Calculated properties

| Crystal | Symmetry | Functional | Maximum local moment m_max [μB] | Magnetisation μ0M [T] | Magnetic energy difference ΔE = E_other − EFM (lowest-energy other order) [meV per magnetic atom] |
|---|---|---|---|---|---|
| monoclinic Ti₃FeRbO₈ | Cm | r2SCAN | 3.74 | 0.00 | -126.3 |